Calculated properties

r2SCAN+rVV10 predicts that the short-circuited TiN(111)/Pca2_1-HfO2(001)/TiN(111) heterostructure with each electrode terminated by its Ti plane (8 cation planes thick, rock-salt TiN strained to fit the film, abrupt single-domain model, polarization counted from cubic fluorite, with 1/2 F added for each outermost cation at its top interface, polarized toward the top interface, at the interface that the polarization points toward) (remark: not checked against measurements) has a distance from the film's outermost cations to the electrode's first plane of 2.68 Å, a buckling of the electrode's first plane of 0.19 Å, a Bader charge of the nearer half of the electrode of 5.78 e/nm², a mean Bader charge of the film's outermost F of -0.81 e, a mean Bader charge of the film's outermost O of -1.35 e and a greatest height of the film's F beyond its outermost cations of 1.15 Å. HSE06 hybrid DFT gives interstitial O in amorphous In-Ga oxide (In:Ga = 1:5) (at a site where it rests at charge 0 as a peroxide ion, with O bonded to Ga at 1.87 Å, Ga at 2.12 Å, and O bonded to Ga at 1.89 Å) (remark: a learned potential made the glass; not checked against measurements, and a related check on crystals missed; one site in one model; includes a lasting rearrangement of the glass) a transition level above valence band (0/-2) of 1.70 eV. r2SCAN meta-GGA gives the 14 Ga atoms in amorphous In-Ga-Zn oxide (In:Ga:Zn = 2:1:2) (defect-free, quenched sample 6) (remark: such values missed their lab check; a learned potential made the glass) a mean size of the quadrupole coupling C_Q of ⁷¹Ga (over all) of 18.4 MHz, a mean size of the quadrupole coupling C_Q of ⁷¹Ga (over the 9 bonded to 4 O) of 16.5 MHz and a mean size of the quadrupole coupling C_Q of ⁷¹Ga (over the 5 bonded to 5 O) of 21.8 MHz. LAK on r2SCAN geometries gives an O atom (bonded to 2 In and 1 Zn; 2.94 Å from the defect) at an O vacancy holding two H (charge 0; as two H on metals; the missing O was bonded to 2 In, 1 Ga and 1 Zn; nearest metals Zn at 2.1 Å, In at 2.2 Å, Ga at 2.3 Å, In at 2.4 Å and In at 3.3 Å) in amorphous In-Ga-Zn oxide (In:Ga:Zn = 1:2:1) (remark: such values missed their lab check; a learned potential made the glass) a quadrupole coupling C_Q of ¹⁷O of 4.31 MHz. r2SCAN meta-GGA gives Ar at a Σ = 13 (320)[001] symmetric tilt GB in face-centred cubic Cu (solute coverage of one atom per 0.69 nm²) (remark: this method missed its lab check) a segregation energy from a substitutional site in bulk Cu (negative if bound) (most stable site) of -1.61 eV. DD-RSH-CAM predicts that a substitutional Mo impurity at the Ti site in anatase TiO2 in No. 141 has an emission width at 300 K (hole capture at charge +1) of 0.74 eV. r2SCAN ΔSCF on r2SCAN+rVV10 geometries gives a surface Ti atom (bonded to 3 O and H, and to Cl of the adsorbate; 0.6 Å above the adsorbate-free surface's top heavy atom) beside intact adsorbed TaCl5 on (111) surface of TiN with a full oxygen overlayer where the next nitrogen layer would lie and hydrogen on every third oxygen atom (1.08 nm⁻² coverage) (remark: its lab check passed, but had no case like this; an idealized termination; its calibration, in a metal, may not carry over; a bond of the surface opens) a core-level Ti 2p3/2 binding energy (from the Fermi level, calibrated to one measured line) of 455.88 eV. r2SCAN with half a core hole predicts that an O atom (of a hydroxyl; neighbours In at 2.27 Å (which has 5 O), In at 2.28 Å (5 O), In at 2.29 Å (6 O); H at 0.967 Å; 0.97 Å from the defect) at interstitial H (charge +1; as a hydroxyl; nearest metals In at 2.5 Å, Ga at 2.6 Å, In at 2.7 Å, In at 2.7 Å and In at 2.7 Å) in In-Ga-Zn oxide (amorphous, 3:1:1 metal atomic ratio) (remark: such values missed their lab check; a learned potential made the glass) has a shift of the onset of the O K-edge absorption (relative to the same atom without the defect) of 2.55 eV and a shift of the centroid of the O K-edge absorption (relative to the same atom without the defect) of 1.46 eV. r2SCAN meta-GGA predicts that C migration by the interstitial mechanism in TaSi2 in P6222 (at the highest saddle for diffusion in three dimensions, C next to 2 Si and 2 Ta) has a shortest C-Si distance of 1.82 Å, a shortest C-Ta distance of 2.00 Å, a distance of C from the nearest ideal Si site of 1.52 Å and a length of C's hop of 1.53 Å. harmonic transition-state theory on optB88-vdW//rev-vdW-DF2 gives Ni(CH2CHCH2)2* → Ni(CH2CHCH2)* + CH2CHCH2* on Ni-terminated δ-Ni2Si(100) (b < a < c) (remark: the same calculation in rev-vdW-DF2 missed its lab check on barriers) a log10 of the forward rate constant in s⁻¹ (200 °C) of 9.4, a log10 of the forward rate constant in s⁻¹ (300 °C) of 10.1 and a log10 of the forward rate constant in s⁻¹ (400 °C) of 10.5. harmonic transition-state theory on RPBE//rev-vdW-DF2 predicts that H2* dissociation to 2 H* on Rh(111) + 2.5 MeCp/nm² (slab cell with a surface area of 1.57 nm²) (remark: an adsorbed state may be short-lived; only a state on top of the layer, and a chemisorbed one may have been missed; it may split as it lands; no saddle, as the path falls straight to the products) has a log10 of the forward rate constant in s⁻¹ (200 °C) of 7.2, a log10 of the forward rate constant in s⁻¹ (300 °C) of 7.7 and a log10 of the forward rate constant in s⁻¹ (400 °C) of 8.1. r2SCAN meta-GGA gives an O atom (bonded to 2 In and 2 Zn; 2.86 Å from the defect) at interstitial H (charge +1; as a hydroxyl; nearest metals In at 2.6 Å, Zn at 2.6 Å, In at 2.7 Å, In at 2.7 Å and In at 3.0 Å) in amorphous In-Zn oxide (In:Zn = 2:1) (remark: not checked against measurements; a learned potential made the glass; includes a lasting rearrangement of the glass; without the cell's charged background, about 0.2 eV higher per unit of positive charge; with the core hole its sign may differ) an initial-state O 1s binding-energy shift (relative to its element's mean in the defect-free film) of 0.26 eV and an initial-state O 1s binding-energy shift (relative to the same atom without the defect) of 0.12 eV. rev-vdW-DF2 on r2SCAN+rVV10 geometries predicts that Cd adatom on free-standing 1L 1H-WSe2 with a V_W + 3V_Se defect complex of adjacent sites, cut from the upper face (remark: not checked against measurements; leaving the opening costs more) has a barrier to pass through the sheet from where it lands (from above) of 0.47 eV and a barrier to pass through the sheet from where it lands (from below) of 0.29 eV. r2SCAN+rVV10 gives the etch step (*Ge)3GeH + Cl2(g) → (*Ge)2GeHCl + *GeCl (Cl2 breaking the Ge-Ge back bond) on slab of Ge(111) whose top-layer atoms are each capped with one H (A_cell = 1.25 nm²) (remark: its k-points omit Γ, so the gap may be too wide) a highest occupied level of the slab (before the step, relative to vacuum) of -4.69 eV and a lowest unoccupied level of the slab (before the step, relative to vacuum) of -3.21 eV. PBE0-D3(BJ)/SMD//B3LYP-D4 predicts that NH3 attack on a WO2(OH)-OWO2OH cluster representing WO3 with W–O bond rupture in aqueous medium (plus 3 explicit H2O, etchant conc. 1 M, route beginning with attachment of the incoming group to the metal) (remark: this method missed its lab check; the metal has fewer neighbors than in many solids, so may react far more easily than its film; the metal may hold too few waters; ωB97M-V's barriers on metals are below measured ones; forms with a further bridge, which can be much lower, were left out) has a Gibbs energy barrier at 25 °C (largest rise from the reactants or any minimum reached first) of 65.3 kJ/mol and a log10 of the Eyring rate per bond in s⁻¹ (25 °C, 1 mol/L of etchant) of 1.3. rev-vdW-DF2//r2SCAN+rVV10 predicts that the etch reaction ZnCl2(s) + 2 PEt3(g) → ZnCl2(PEt3)2(g) of ZnCl2 (bulk) in Pna21 (remark: only r2SCAN+rVV10 has a lab check's verdict) has an overall reaction energy per atom removed of -0.81 eV. HSE06 on r2SCAN geometries gives an O atom (bonded to 3 Ga; 3.63 Å from the defect) (the lower in coupling of 2 such) at an O vacancy (charge +2; the missing O was bonded to 3 Ga; nearest metals Ga at 1.7 Å, Ga at 2.1 Å, Ga at 2.8 Å, Ga at 3.1 Å and Ga at 3.6 Å) in a-Ga2O3 (remark: such values missed their lab check; a learned potential made the glass; includes a lasting rearrangement of the glass) a quadrupole coupling C_Q of ¹⁷O of 5.65 MHz. rev-vdW-DF2 gives solid Fe(C8H10O4)(CO)3 (C8H10O4 has SMILES C=C(C(=C)C(=O)OC)C(=O)OC) (molecular solid crystallizing in P21/c, primitive cell containing 4 formula units) (remark: this method missed its lab check on differences between like compounds; melting and decomposition are ignored; this method overstates metal-organics' vapor pressures, on average over tenfold; this functional's sublimation energies depend on the pseudopotentials) a log10 of the vapor pressure in Pa (25 °C) of -1.5, a log10 of the vapor pressure in Pa (50 °C) of 0.0, a log10 of the vapor pressure in Pa (100 °C) of 2.3, a log10 of the vapor pressure in Pa (150 °C) of 4.1 and a sublimation temperature at a vapor pressure of 1 Torr of 369 K. rev-vdW-DF2 predicts that the reaction N2H4* → 2 NH2* on Ru(10-15) precovered with 2.4 Me-amd per nm² (1.69 nm² cell, Me-amd: N,N'-dimethylacetamidinate) has a N-N distance in the transition state (breaking bond) of 1.89 Å, a magnitude of the transition state's imaginary frequency (rigid slab) of 390 cm-1, a net Bader charge on the adsorbate in the transition state of -0.13 e and a zero-point correction to the forward barrier of -0.10 eV. HSE06 on r2SCAN geometries gives an In atom (with a share of the trapped electrons; neighbours O at 2.10, 2.17, 2.24 and 2.29 Å; nearest metal In at 2.92 Å; 1.67 Å from the defect) at an O vacancy with one H 4.1 Å away (charge -1; as H on metal; the missing O was bonded to 3 In and 1 Ga; the metals nearest to the vacant site are In at 1.6 Å, In at 1.7 Å, In at 2.5 Å, In at 3.3 Å and In at 3.4 Å) in In-Ga-Zn oxide (amorphous, 4:1:1 metal atomic ratio) (remark: such values missed their lab check, which had only other elements; a learned potential made the glass; it may ionize in a larger cell; metals trap two of the electrons, and in HSE06 such forms are almost never as stable as charge +1; the sign means little, as η is near 1) a quadrupole coupling C_Q of ¹¹⁵In of 263 MHz and a field-gradient asymmetry η of 0.98. DFT (PBEsol) predicts that the band of the Si-O stretch of OH bonded to Hf and Si (one mode per cell) at the reacting site after the step O-HfCl3* + H2Se → O-HfCl2(SeH)* + HCl (earlier: HfCl4 binds at O-H and loses Cl as HCl) on α-cristobalite SiO2(101) with 4.9 single silanols per nm² (1.6 nm² cell) (remark: the product may have lower forms) has a mean length of the stretching bonds of 1.688 Å. r2SCAN on HSE06 geometries gives the complex formed by a N-on-B antisite defect and a H interstitial in h-BN in No. 194 (at the measured lattice, charge -2, spin 1/2, about C1 symmetry, nucleus: N with 3 B at 1.42 to 1.53 Å, 2.49 Å from the atom with the most spin) (remark: in a test radical the isotropic part was over 25% off the all-electron value) an isotropic ¹⁴N hyperfine coupling a of 7.55 MHz and an axial ¹⁴N hyperfine coupling b (A∥ = a + 2b) of 1.17 MHz. HSE06 ΔSCF on r2SCAN+rVV10 geometries predicts that a C atom (bonded to 2 H, N and C; C-N 1.48 Å, C-C 1.52 Å) of intact adsorbed Hf(NEtMe)4 on clean In2O3(111) (bixbyite, space group Ia-3) (0.56 nm⁻² coverage) (remark: not checked against measurements) has a core-level C 1s binding-energy shift (relative to C bonded to 2 H, N and C in gaseous Hf(NEtMe)4) of 0.32 eV. HSE06 hybrid DFT gives a N interstitial in C in No. 227 (N↑ − N↓ equivalent to 0 μB at q = +1 and 1 μB at q = 0) a mass-weighted displacement ΔQ between the charge states (+1/0) of 0.45 amu^½ Å and a largest displacement of an atom between the charge states (+1/0) of 0.04 Å. LAK on r2SCAN geometries gives an O atom (bonded to 2 Ga and 2 Zn; to 1 Ga and 2 Zn without the defect; 3.63 Å from the defect) at interstitial H (charge -1; as a hydroxyl; nearest metals Zn at 2.4 Å, Zn at 2.4 Å, Zn at 2.5 Å, Zn at 2.6 Å and Ga at 2.7 Å) in amorphous GaZnO_x (Ga/Zn = 1/1) (remark: such values missed their lab check; a learned potential made the glass; metals trap two of the electrons; includes a lasting rearrangement of the glass) a quadrupole coupling C_Q of ¹⁷O of 1.49 MHz. RPBE//r2SCAN+rVV10 gives the reaction NiH* + F* → Ni vacancy + NiHF(g) at a top Ni atom (originally bonded to 5 F) on NiF2(110) (1.20 nm² slab cell) (remark: not checked against measurements; a structure isn't fully relaxed) a desorption energy of the etch product of 3.25 eV. PBEsol on r2SCAN geometries predicts that W migration by the vacancy mechanism in ZrC in Fm-3m (on Zr's site, paired with a vacancy of Zr) (remark: not checked against measurements) has a solute-vacancy binding energy (positive if they attract) of 0.67 eV. DFT (PBEsol) gives randomly placed F atoms on Ir sites in Ir in Fm-3m (2.9 per 100 lattice sites) (remark: many defects may have changed form on relaxing; not fully relaxed) a root-mean-square displacement of the atoms from their lattice sites of 0.10 Å and a largest principal strain against the perfect crystal at equal volume (in any cell, uncertain by up to 2 points) of 0.1 %. DD-PBE0 on HSE06 geometries gives the complex formed by a substitutional F impurity at the O site and a substitutional Sc impurity at the Mg site in periclase (MgO) (charge +1, spin 1/2, about C2v symmetry, nucleus: O with 6 Mg at 2.09 to 2.10 Å, 4.7 Å from the atom with the most spin, mean of 2 alike) an isotropic ¹⁷O hyperfine coupling a of -1.09 MHz, an axial ¹⁷O hyperfine coupling b (A∥ = a + 2b) of -0.19 MHz, a quadrupole coupling eQVzz/h of ¹⁷O of 0.17 MHz and a net spin on the atom (in its Voronoi cell) of 0.001 electrons. one-shot HSE06 on r2SCAN+rVV10 orbitals and geometries gives a free-standing (-111) film of 6 cation layers cut from monoclinic (P21/c) ZrO2 (bare, doped with 2 Sm for Zr and 1 O vacancy per 44 Å² cell, dopants in the outermost cation layer) (remark: not checked against measurements) a solution energy (taking up bixbyite Sm2O3 and giving off monoclinic ZrO2) of -0.423 eV per Sm. RPBE on r2SCAN geometries gives a Li interstitial in hafnium carbide (HfC) in No. 225 (remark: not checked against measurements) a solution energy (against bulk Li) of 3.64 eV. ωB97X-D3(BJ) predicts that the gas-phase protolysis Ta(CH3)3Cl2 + N2H4 → Ta(NH2NH)(CH3)3Cl + HCl has a Ta-N distance (new bond in the first product) of 1.97 Å, a Ta-N Mayer bond order (new bond in the first product) of 1.47, a Hirshfeld charge on the Ta in the first product of 0.64 e, a H-Cl distance (new bond in the second product) of 1.28 Å and a H-Cl Mayer bond order (new bond in the second product) of 0.99.